* wurtzstannite Cu2ZnGeS4: r2SCAN+rVV10 atomic volume 18.3 Å3/atom